PBEsol on rescaled r2SCAN geometries gives a free-standing 0.64 nm thick (110) film of IrAl (Pm-3m) (3 atomic layers, with 7.9 F atoms/nm² adsorbed in an ordered layer on the top face) a N(E_F) per atom of the conductor of 0.476 states/(eV atom).
RPBE on rescaled r2SCAN geometries gives a freestanding nanowire (growth direction [2-1-10], diameter 1.53 nm) of Os (P6_3/mmc, no. 194) (36 atoms per unit cell) an electronic density of states at the Fermi energy, N(E_F) of 1.18 states/(eV atom).
LDA on PBEsol geometries gives random vacancies on the C sublattice of TaC (Fm-3m, no. 225) (c = 12.0/100 per lattice site, or 24% relative to C sites only) an electronic density of states at the Fermi energy, N(E_F) of 0.35 states/(eV atom).
PBEsol on rescaled r2SCAN geometries predicts that a free-standing 1.24 nm thick (111) film of TiSi2 (Fddd) (with a the shortest axis and c the longest, 20 atomic layers, both faces Si-terminated and cut 0.28 Å above the next Si layer) (remark: partly reconstructed from the ideal cut) has an electronic density of states at the Fermi energy, N(E_F) of 0.463 states/(eV atom).
LDA on PBEsol geometries gives random vacancies on the Si sublattice of TiSi (Pnma, no. 62) (c = 12.0/100 per lattice site, or 24% relative to Si sites only) (remark: the lattice partly rebuilt itself on relaxing; a cell changed shape, which a film might not allow; not fully relaxed) an electronic density of states at the Fermi energy, N(E_F) of 0.87 states/(eV atom).
r2SCAN predicts that an isolated 1.09 nm thick (111) slab of RuSi (Pm-3m, no. 221) (13 atomic planes thick, silicon outermost on each side) has an electronic density of states at the Fermi energy, N(E_F) of 0.176 states/(eV atom).
PBEsol on rescaled r2SCAN geometries gives an isolated 1.1 nm thick (100) slab of Mo (Im-3m, no. 229) (7 atomic layers thick, top surface covered by an ordered nitrogen overlayer at 10.1 atoms nm⁻²) a N(E_F) per atom of the conductor of 0.898 states/(eV atom).
RPBE on rescaled r2SCAN geometries predicts that an isolated 2.18 nm thick (111) slab of NiSi2 (Fm-3m, no. 225) (21 atomic layers thick, Si surface and Ni subsurface layers on each side, 0.78 Å apart before relaxation) has an electronic density of states at the Fermi energy, N(E_F) of 0.324 states/(eV atom).
RPBE on rescaled r2SCAN geometries gives a freestanding nanowire (growth direction [111], diameter 2.1 nm) of Al (Fm-3m, no. 225) (151 atoms per unit cell) an electronic density of states at the Fermi energy, N(E_F) of 0.502 states/(eV atom).
PBEsol gives a random distribution of Mo on the Al sublattice of RuAl (Pm-3m, no. 221) (c = 6.1/100 per lattice site, or 12% relative to Al sites only) an electronic density of states at the Fermi energy, N(E_F) of 0.66 states/(eV atom).
PBEsol gives H atoms randomly occupying interstitial sites in Al3Sc (Pm-3m, no. 221) (2.9 per 100 lattice sites, initial site selected by a machine-learning potential) (remark: the interstitials may not be on their most stable site) an electronic density of states at the Fermi energy, N(E_F) of 0.33 states/(eV atom).
RPBE on rescaled r2SCAN geometries predicts that a freestanding nanowire (growth direction [100], diameter 0.96 nm) of TiN (Fm-3m, no. 225) (32 atoms/cell, cell formula Ti16N16) (remark: its moments gain little, and may vanish with more k-points) has an electronic density of states at the Fermi energy, N(E_F) of 0.523 states/(eV atom).
PBEsol predicts that randomly placed Au atoms on Al sites in AuAl2 (Fm-3m) (5.8 per 100 lattice sites, or 9% of the Al sites) has an electronic density of states at the Fermi energy, N(E_F) of 0.32 states/(eV atom).
RPBE on rescaled r2SCAN geometries gives an isolated 1.17 nm thick (001) slab of MoSi2 (I4/mmm, no. 139) (9 atomic layers thick, terminated on each side by Si 1.29 Å above the next Mo plane before relaxation, ordered top-side O adsorption at 9.7×10¹⁴ atoms/cm²) (remark: partly reconstructed from the ideal cut) a N(E_F) per atom of the conductor of 0.243 states/(eV atom).
r2SCAN predicts that an isolated 1.17 nm thick (110) slab of Ta (Im-3m, no. 229) (5 atomic layers thick, top surface covered by an ordered nitrogen overlayer at 6.5 atoms nm⁻²) has a N(E_F) per atom of the conductor of 1.14 states/(eV atom).
RPBE on rescaled r2SCAN geometries predicts that an isolated 0.51 nm thick (111) slab of CoSi (P2_13, no. 198) (asymmetric slab of 8 atomic layers, Co-terminated top surface cut 0.71 Å above the next Si layer) (remark: a lower magnetic state may have been missed; functionals differ widely on its moments) has an electronic density of states at the Fermi energy, N(E_F) of 0.722 states/(eV atom).
RPBE on rescaled r2SCAN geometries gives an isolated 0.54 nm thick (111) slab of RhSi (P2_13, no. 198) (asymmetric slab of 8 atomic layers, Rh-terminated top surface cut 0.81 Å above the next Si layer) an electronic density of states at the Fermi energy, N(E_F) of 0.833 states/(eV atom).
r2SCAN on PBEsol geometries gives amorphous Rh35Al65 (melt-quenched) (remark: a learned potential made the glass) a D(E_F) of 0.28 states/(eV atom).
r2SCAN on PBEsol geometries gives amorphous Ta30Al45N25 (melt-quenched) (remark: a learned potential made the glass) a D(E_F) of 0.33 states/(eV atom).
r2SCAN on PBEsol geometries gives a random distribution of Si on the Hf sublattice of HfSi (Pnma, no. 62) (c = 6.2/100 per lattice site, or 12% relative to Hf sites only) (remark: many defects may have changed form on relaxing; not fully relaxed) an electronic density of states at the Fermi energy, N(E_F) of 0.33 states/(eV atom).
r2SCAN gives a freestanding nanowire (growth direction [10-10], diameter 0.83 nm) of WC (P-6m2, no. 187) (26 atoms/cell, cell formula W13C13) (remark: magnetic here, unlike the bulk, perhaps spuriously; another spin state competes) an electronic density of states at the Fermi energy, N(E_F) of 0.305 states/(eV atom).
LDA on PBEsol geometries gives randomly placed Si atoms on Nb sites in NbSi2 (P6222) (3.2 per 100 lattice sites, or 10% of the Nb sites) (remark: many defects may have changed form on relaxing) an electronic density of states at the Fermi energy, N(E_F) of 0.34 states/(eV atom).
RPBE on rescaled r2SCAN geometries predicts that an isolated 1.21 nm thick (110) slab of NiAl (Pm-3m, no. 221) (6 atomic layers thick, top surface covered by an ordered hydrogen overlayer at 8.6 atoms nm⁻²) has a N(E_F) per atom of the conductor of 0.448 states/(eV atom).
r2SCAN gives an isolated 1.18 nm thick (001) slab of NbAs (I4_1md, no. 109) (asymmetric slab of 8 atomic layers, ordered Cl adlayer (8.3 atoms/nm²) on the Nb-terminated top surface) a N(E_F) per atom of the conductor of 0.420 states/(eV atom).